Computed values

When O interstitial migration in zinc-blende gallium monophosphide (path: the lowest for long-range travel, charge 0) is calculated with HSE06 (remark: not checked against measurements), the lowest eigenvalue of the saddle-point elastic dipole tensor relative to the orientation-averaged ground state (positive for lattice expansion) is -3.4 eV, the second-largest eigenvalue of the migration dipole tensor P$_{sad}$ − ⟨P$_{gs}$⟩, ground state averaged over its orientations, positive sign for dilation is 0.0 eV and the largest principal value of the saddle-point elastic dipole tensor relative to the orientationally averaged ground-state dipole tensor (positive for lattice expansion) is 1.8 eV.
We ran r2SCAN on diffusion of the $\mathrm{Ge_{Y}}$-$\mathrm{V_{Y}}$ complex in cubic yttrium(III) oxide (Ia$\bar{3}$) (path: the lowest for long-range travel, charge -2) (remark: a rival form or path lies close; not checked against measurements) and found that its lowest eigenvalue of the saddle-point elastic dipole tensor relative to the orientation-averaged ground state (positive for lattice expansion) is -9.9 eV, its second-largest eigenvalue of the migration dipole tensor P$_{sad}$ − ⟨P$_{gs}$⟩, ground state averaged over its orientations, positive sign for dilation is -1.1 eV and its largest principal value of the saddle-point elastic dipole tensor relative to the orientationally averaged ground-state dipole tensor (positive for lattice expansion) is 5.4 eV.
We ran HSE06 on Ni interstitial migration in 4H-carborundum (P6$_{3}$mc) (path: the lowest for long-range travel within one plane, charge 0) (remark: not checked against measurements) and found that its lowest eigenvalue of the saddle-point elastic dipole tensor relative to the orientation-averaged ground state (positive for lattice expansion) is -0.7 eV, its second-largest eigenvalue of the migration dipole tensor P$_{sad}$ − ⟨P$_{gs}$⟩, ground state averaged over its orientations, positive sign for dilation is 7.2 eV and its largest principal value of the saddle-point elastic dipole tensor relative to the orientationally averaged ground-state dipole tensor (positive for lattice expansion) is 14.3 eV.
We ran PBEsol on N interstitial migration in HfSiO$_{4}$ (hafnium(IV) silicate) (I4$_{1}$/amd) (path: the lowest for long-range travel along one line, charge -3) (remark: a rival form or path lies close; not checked against measurements) and found that its lowest eigenvalue of the saddle-point elastic dipole tensor relative to the orientation-averaged ground state (positive for lattice expansion) is -11.3 eV, its second-largest eigenvalue of the migration dipole tensor P$_{sad}$ − ⟨P$_{gs}$⟩, ground state averaged over its orientations, positive sign for dilation is -8.2 eV and its largest principal value of the saddle-point elastic dipole tensor relative to the orientationally averaged ground-state dipole tensor (positive for lattice expansion) is 0.2 eV.
We ran RPBE on diffusion of the $\mathrm{In_{Ti}}$-$\mathrm{V_{Ti}}$ complex in rock-salt titanium(III) nitride (path: the lowest for long-range travel) (remark: a rival form or path lies close; not checked against measurements) and found that its lowest eigenvalue of the saddle-point elastic dipole tensor relative to the orientation-averaged ground state (positive for lattice expansion) is 4.6 eV, its second-largest eigenvalue of the migration dipole tensor P$_{sad}$ − ⟨P$_{gs}$⟩, ground state averaged over its orientations, positive sign for dilation is 7.0 eV and its largest principal value of the saddle-point elastic dipole tensor relative to the orientationally averaged ground-state dipole tensor (positive for lattice expansion) is 24.7 eV.
When B interstitial migration in wurtzite zinc monoxide (P6$_{3}$mc) (path: the lowest for long-range travel within one plane, charge +3) is calculated with r2SCAN (remark: not checked against measurements), the lowest eigenvalue of the saddle-point elastic dipole tensor relative to the orientation-averaged ground state (positive for lattice expansion) is -6.2 eV, the second-largest eigenvalue of the migration dipole tensor P$_{sad}$ − ⟨P$_{gs}$⟩, ground state averaged over its orientations, positive sign for dilation is -4.5 eV and the largest principal value of the saddle-point elastic dipole tensor relative to the orientationally averaged ground-state dipole tensor (positive for lattice expansion) is 0.6 eV.
When Sn interstitial migration in sinoite (disilicon dinitride oxide) (path: the lowest for long-range travel along one line, charge +2) is calculated with r2SCAN (remark: not checked against measurements), the lowest eigenvalue of the saddle-point elastic dipole tensor relative to the orientation-averaged ground state (positive for lattice expansion) is -5.0 eV, the second-largest eigenvalue of the migration dipole tensor P$_{sad}$ − ⟨P$_{gs}$⟩, ground state averaged over its orientations, positive sign for dilation is -0.8 eV and the largest principal value of the saddle-point elastic dipole tensor relative to the orientationally averaged ground-state dipole tensor (positive for lattice expansion) is 10.1 eV.
When diffusion of the $\mathrm{Sn_{Hf}}$-$\mathrm{V_{Hf}}$ complex in monoclinic hafnium dioxide (P2$_{1}$/c) (path: the lowest for long-range travel along one line, charge -4) is calculated with HSE06 (remark: a rival form or path lies close; not checked against measurements), the lowest eigenvalue of the saddle-point elastic dipole tensor relative to the orientation-averaged ground state (positive for lattice expansion) is -13.5 eV, the second-largest eigenvalue of the migration dipole tensor P$_{sad}$ − ⟨P$_{gs}$⟩, ground state averaged over its orientations, positive sign for dilation is -1.0 eV and the largest principal value of the saddle-point elastic dipole tensor relative to the orientationally averaged ground-state dipole tensor (positive for lattice expansion) is 15.8 eV.
We ran r2SCAN on Mn migration by the interstitial mechanism in monoclinic ZrO2 (P21/c) (path: the lowest for long-range travel along one line, charge +3) (remark: a rival form or path lies close; the supercell may bias an open shell's anisotropy; not checked against measurements) and found that its lowest eigenvalue of the saddle-point elastic dipole tensor relative to the orientation-averaged ground state (positive for lattice expansion) is -0.1 eV, its second-largest eigenvalue of the migration dipole tensor P$_{sad}$ − ⟨P$_{gs}$⟩, ground state averaged over its orientations, positive sign for dilation is 10.4 eV and its largest principal value of the saddle-point elastic dipole tensor relative to the orientationally averaged ground-state dipole tensor (positive for lattice expansion) is 20.5 eV.
When Li interstitial migration in zinc-blende aluminium arsenide (path: the lowest for long-range travel, charge +1) is calculated with HSE06 (remark: not checked against measurements), the lowest eigenvalue of the saddle-point elastic dipole tensor relative to the orientation-averaged ground state (positive for lattice expansion) is -0.8 eV, the second-largest eigenvalue of the migration dipole tensor P$_{sad}$ − ⟨P$_{gs}$⟩, ground state averaged over its orientations, positive sign for dilation is 1.9 eV and the largest principal value of the saddle-point elastic dipole tensor relative to the orientationally averaged ground-state dipole tensor (positive for lattice expansion) is 1.9 eV.
We ran PBEsol on Cl interstitial migration in rutile germanium oxide (path: the lowest for long-range travel along one line, charge +1) (remark: a rival form or path lies close; not checked against measurements) and found that its lowest eigenvalue of the saddle-point elastic dipole tensor relative to the orientation-averaged ground state (positive for lattice expansion) is -18.0 eV, its second-largest eigenvalue of the migration dipole tensor P$_{sad}$ − ⟨P$_{gs}$⟩, ground state averaged over its orientations, positive sign for dilation is 4.2 eV and its largest principal value of the saddle-point elastic dipole tensor relative to the orientationally averaged ground-state dipole tensor (positive for lattice expansion) is 6.5 eV.
When diffusion of the $\mathrm{B_{Si}}$-$\mathrm{V_{Si}}$ complex in C54-titanium disilicide (path: the lowest for long-range travel along one line) is calculated with RPBE (remark: a rival form or path lies close; not checked against measurements), the lowest eigenvalue of the saddle-point elastic dipole tensor relative to the orientation-averaged ground state (positive for lattice expansion) is -2.3 eV, the second-largest eigenvalue of the migration dipole tensor P$_{sad}$ − ⟨P$_{gs}$⟩, ground state averaged over its orientations, positive sign for dilation is 0.0 eV and the largest principal value of the saddle-point elastic dipole tensor relative to the orientationally averaged ground-state dipole tensor (positive for lattice expansion) is 1.5 eV.
When Cl interstitial migration in cubic boron monoarsenide (path: the lowest for long-range travel, charge +1) is calculated with HSE06 (remark: not checked against measurements), the lowest eigenvalue of the saddle-point elastic dipole tensor relative to the orientation-averaged ground state (positive for lattice expansion) is -5.5 eV, the second-largest eigenvalue of the migration dipole tensor P$_{sad}$ − ⟨P$_{gs}$⟩, ground state averaged over its orientations, positive sign for dilation is -4.1 eV and the largest principal value of the saddle-point elastic dipole tensor relative to the orientationally averaged ground-state dipole tensor (positive for lattice expansion) is 14.9 eV.
When Mg migration by the interstitial mechanism in alpha-Al2O3 (R-3c) (path: the lowest for long-range travel, charge +2) is calculated with PBEsol (remark: not checked against measurements), the lowest eigenvalue of the saddle-point elastic dipole tensor relative to the orientation-averaged ground state (positive for lattice expansion) is 5.7 eV, the second-largest eigenvalue of the migration dipole tensor P$_{sad}$ − ⟨P$_{gs}$⟩, ground state averaged over its orientations, positive sign for dilation is 9.6 eV and the largest principal value of the saddle-point elastic dipole tensor relative to the orientationally averaged ground-state dipole tensor (positive for lattice expansion) is 29.1 eV.
We ran HSE06 on diffusion of the $\mathrm{Ge_{Ga}}$-$\mathrm{V_{Ga}}$ complex in hexagonal gallium mononitride (path: the lowest for long-range travel within one plane, charge -2) (remark: a rival form or path lies close; not checked against measurements) and found that its lowest eigenvalue of the saddle-point elastic dipole tensor relative to the orientation-averaged ground state (positive for lattice expansion) is -13.9 eV, its second-largest eigenvalue of the migration dipole tensor P$_{sad}$ − ⟨P$_{gs}$⟩, ground state averaged over its orientations, positive sign for dilation is -6.8 eV and its largest principal value of the saddle-point elastic dipole tensor relative to the orientationally averaged ground-state dipole tensor (positive for lattice expansion) is 4.4 eV.
When Li interstitial migration in alpha-calcium difluoride (path: the lowest for long-range travel, charge +1) is calculated with r2SCAN (remark: not checked against measurements), the lowest eigenvalue of the saddle-point elastic dipole tensor relative to the orientation-averaged ground state (positive for lattice expansion) is 1.8 eV, the second-largest eigenvalue of the migration dipole tensor P$_{sad}$ − ⟨P$_{gs}$⟩, ground state averaged over its orientations, positive sign for dilation is 4.0 eV and the largest principal value of the saddle-point elastic dipole tensor relative to the orientationally averaged ground-state dipole tensor (positive for lattice expansion) is 10.7 eV.
We ran r2SCAN on diffusion of the $\mathrm{N_{C}}$-$\mathrm{V_{C}}$ complex in cubic diamond (carbon) (path: the lowest for long-range travel, charge 0) (remark: this method missed its lab check) and found that its lowest eigenvalue of the saddle-point elastic dipole tensor relative to the orientation-averaged ground state (positive for lattice expansion) is -32.3 eV, its second-largest eigenvalue of the migration dipole tensor P$_{sad}$ − ⟨P$_{gs}$⟩, ground state averaged over its orientations, positive sign for dilation is 4.3 eV and its largest principal value of the saddle-point elastic dipole tensor relative to the orientationally averaged ground-state dipole tensor (positive for lattice expansion) is 12.2 eV.
When diffusion of the $\mathrm{Sn_{Ir}}$-$\mathrm{V_{Ir}}$ complex in fcc iridium (path: the lowest for long-range travel) is calculated with r2SCAN (remark: the same calculation in PBEsol missed its lab check), the lowest eigenvalue of the saddle-point elastic dipole tensor relative to the orientation-averaged ground state (positive for lattice expansion) is -0.2 eV, the second-largest eigenvalue of the migration dipole tensor P$_{sad}$ − ⟨P$_{gs}$⟩, ground state averaged over its orientations, positive sign for dilation is 5.2 eV and the largest principal value of the saddle-point elastic dipole tensor relative to the orientationally averaged ground-state dipole tensor (positive for lattice expansion) is 19.0 eV.
When diffusion of the $\mathrm{Ti_{Mo}}$-$\mathrm{V_{Mo}}$ complex in bcc molybdenum (path: the lowest for long-range travel) is calculated with PBEsol (remark: a rival form or path lies close; this method missed its lab check), the lowest eigenvalue of the saddle-point elastic dipole tensor relative to the orientation-averaged ground state (positive for lattice expansion) is -4.3 eV, the second-largest eigenvalue of the migration dipole tensor P$_{sad}$ − ⟨P$_{gs}$⟩, ground state averaged over its orientations, positive sign for dilation is 3.0 eV and the largest principal value of the saddle-point elastic dipole tensor relative to the orientationally averaged ground-state dipole tensor (positive for lattice expansion) is 3.0 eV.
We ran PBEsol on diffusion of the $\mathrm{S_{N}}$-$\mathrm{V_{N}}$ complex in rock-salt zirconium(III) nitride (Fm$\bar{3}$m) (path: the lowest for long-range travel) (remark: a rival form or path lies close; not checked against measurements) and found that its lowest eigenvalue of the saddle-point elastic dipole tensor relative to the orientation-averaged ground state (positive for lattice expansion) is -15.6 eV, its second-largest eigenvalue of the migration dipole tensor P$_{sad}$ − ⟨P$_{gs}$⟩, ground state averaged over its orientations, positive sign for dilation is 4.2 eV and its largest principal value of the saddle-point elastic dipole tensor relative to the orientationally averaged ground-state dipole tensor (positive for lattice expansion) is 30.8 eV.
We ran PBEsol on Ca migration by the interstitial mechanism in zinc-blende SiGe (F-43m) (an ordered alloy, path: the lowest for long-range travel, charge +2) (remark: not checked against measurements) and found that its lowest eigenvalue of the saddle-point elastic dipole tensor relative to the orientation-averaged ground state (positive for lattice expansion) is -7.7 eV, its second-largest eigenvalue of the migration dipole tensor P$_{sad}$ − ⟨P$_{gs}$⟩, ground state averaged over its orientations, positive sign for dilation is 7.3 eV and its largest principal value of the saddle-point elastic dipole tensor relative to the orientationally averaged ground-state dipole tensor (positive for lattice expansion) is 7.3 eV.
We ran r2SCAN on As migration by the vacancy mechanism in NiSi2 (Fm-3m) (path: the lowest for long-range travel, on Si's site, paired with a vacancy of Si) (remark: not checked against measurements) and found that its lowest eigenvalue of the saddle-point elastic dipole tensor relative to the orientation-averaged ground state (positive for lattice expansion) is 1.1 eV, its second-largest eigenvalue of the migration dipole tensor P$_{sad}$ − ⟨P$_{gs}$⟩, ground state averaged over its orientations, positive sign for dilation is 2.7 eV and its largest principal value of the saddle-point elastic dipole tensor relative to the orientationally averaged ground-state dipole tensor (positive for lattice expansion) is 5.5 eV.
We ran PBEsol on diffusion of the $\mathrm{Ti_{Cu}}$-$\mathrm{V_{Cu}}$ complex in fcc copper (path: the lowest for long-range travel) (remark: a rival form or path lies close; this method missed its lab check) and found that its lowest eigenvalue of the saddle-point elastic dipole tensor relative to the orientation-averaged ground state (positive for lattice expansion) is -1.3 eV, its second-largest eigenvalue of the migration dipole tensor P$_{sad}$ − ⟨P$_{gs}$⟩, ground state averaged over its orientations, positive sign for dilation is 0.7 eV and its largest principal value of the saddle-point elastic dipole tensor relative to the orientationally averaged ground-state dipole tensor (positive for lattice expansion) is 6.4 eV.
When F migration by the interstitial mechanism in Au (Fm-3m) (path: the lowest for long-range travel) is calculated with PBEsol (remark: this method missed its lab check), the lowest eigenvalue of the saddle-point elastic dipole tensor relative to the orientation-averaged ground state (positive for lattice expansion) is -2.2 eV, the second-largest eigenvalue of the migration dipole tensor P$_{sad}$ − ⟨P$_{gs}$⟩, ground state averaged over its orientations, positive sign for dilation is 0.2 eV and the largest principal value of the saddle-point elastic dipole tensor relative to the orientationally averaged ground-state dipole tensor (positive for lattice expansion) is 0.2 eV.
We ran HSE06 on diffusion of the $\mathrm{In_{La}}$-$\mathrm{V_{La}}$ complex in hexagonal lanthanum(III) oxide (P$\bar{3}$m1) (path: the lowest for long-range travel within one plane, charge -3) (remark: a rival form or path lies close; not checked against measurements) and found that its lowest eigenvalue of the saddle-point elastic dipole tensor relative to the orientation-averaged ground state (positive for lattice expansion) is -6.9 eV, its second-largest eigenvalue of the migration dipole tensor P$_{sad}$ − ⟨P$_{gs}$⟩, ground state averaged over its orientations, positive sign for dilation is -1.4 eV and its largest principal value of the saddle-point elastic dipole tensor relative to the orientationally averaged ground-state dipole tensor (positive for lattice expansion) is 8.5 eV.
When Pd interstitial migration in quartz (silicon(IV) oxide) (P3$_{2}$21) (path: the lowest for long-range travel along one line, charge 0) is calculated with HSE06 (remark: a rival form or path lies close; not checked against measurements), the lowest eigenvalue of the saddle-point elastic dipole tensor relative to the orientation-averaged ground state (positive for lattice expansion) is -1.9 eV, the second-largest eigenvalue of the migration dipole tensor P$_{sad}$ − ⟨P$_{gs}$⟩, ground state averaged over its orientations, positive sign for dilation is 0.2 eV and the largest principal value of the saddle-point elastic dipole tensor relative to the orientationally averaged ground-state dipole tensor (positive for lattice expansion) is 4.7 eV.
When C interstitial migration in anatase titanium(IV) oxide (I4$_{1}$/amd) (path: the lowest for long-range travel, charge +4) is calculated with PBEsol (remark: not checked against measurements), the lowest eigenvalue of the saddle-point elastic dipole tensor relative to the orientation-averaged ground state (positive for lattice expansion) is 0.5 eV, the second-largest eigenvalue of the migration dipole tensor P$_{sad}$ − ⟨P$_{gs}$⟩, ground state averaged over its orientations, positive sign for dilation is 2.8 eV and the largest principal value of the saddle-point elastic dipole tensor relative to the orientationally averaged ground-state dipole tensor (positive for lattice expansion) is 4.4 eV.
We ran r2SCAN on Cu interstitial migration in ZB indium monophosphide (path: the lowest for long-range travel, charge +1) (remark: this method missed its lab check) and found that its lowest eigenvalue of the saddle-point elastic dipole tensor relative to the orientation-averaged ground state (positive for lattice expansion) is -2.3 eV, its second-largest eigenvalue of the migration dipole tensor P$_{sad}$ − ⟨P$_{gs}$⟩, ground state averaged over its orientations, positive sign for dilation is -1.8 eV and its largest principal value of the saddle-point elastic dipole tensor relative to the orientationally averaged ground-state dipole tensor (positive for lattice expansion) is 1.7 eV.
When diffusion of the $\mathrm{Fe_{In}}$-$\mathrm{V_{In}}$ complex in bixbyite indium sesquioxide (Ia$\bar{3}$) (path: the lowest for long-range travel, charge -3) is calculated with PBEsol (remark: a rival form or path lies close; the supercell may bias an open shell's anisotropy; not checked against measurements), the lowest eigenvalue of the saddle-point elastic dipole tensor relative to the orientation-averaged ground state (positive for lattice expansion) is -7.2 eV, the second-largest eigenvalue of the migration dipole tensor P$_{sad}$ − ⟨P$_{gs}$⟩, ground state averaged over its orientations, positive sign for dilation is 2.0 eV and the largest principal value of the saddle-point elastic dipole tensor relative to the orientationally averaged ground-state dipole tensor (positive for lattice expansion) is 4.1 eV.
When H interstitial migration in hcp titanium (path: the lowest for long-range travel) is calculated with RPBE (remark: a rival form or path lies close; the same calculation in PBEsol missed its lab check), the lowest eigenvalue of the saddle-point elastic dipole tensor relative to the orientation-averaged ground state (positive for lattice expansion) is 0.3 eV, the second-largest eigenvalue of the migration dipole tensor P$_{sad}$ − ⟨P$_{gs}$⟩, ground state averaged over its orientations, positive sign for dilation is 1.7 eV and the largest principal value of the saddle-point elastic dipole tensor relative to the orientationally averaged ground-state dipole tensor (positive for lattice expansion) is 2.4 eV.
When Br interstitial migration in diamond-cubic germanium (Fd$\bar{3}$m) (path: the lowest for long-range travel, charge +1) is calculated with r2SCAN (remark: this method missed its lab check), the lowest eigenvalue of the saddle-point elastic dipole tensor relative to the orientation-averaged ground state (positive for lattice expansion) is -3.2 eV, the second-largest eigenvalue of the migration dipole tensor P$_{sad}$ − ⟨P$_{gs}$⟩, ground state averaged over its orientations, positive sign for dilation is 0.4 eV and the largest principal value of the saddle-point elastic dipole tensor relative to the orientationally averaged ground-state dipole tensor (positive for lattice expansion) is 9.2 eV.
When Cu interstitial migration in elemental silicon-I (path: the lowest for long-range travel, charge +1) is calculated with PBEsol (remark: the same calculation in r2SCAN missed its lab check), the lowest eigenvalue of the saddle-point elastic dipole tensor relative to the orientation-averaged ground state (positive for lattice expansion) is 2.0 eV, the second-largest eigenvalue of the migration dipole tensor P$_{sad}$ − ⟨P$_{gs}$⟩, ground state averaged over its orientations, positive sign for dilation is 2.3 eV and the largest principal value of the saddle-point elastic dipole tensor relative to the orientationally averaged ground-state dipole tensor (positive for lattice expansion) is 2.3 eV.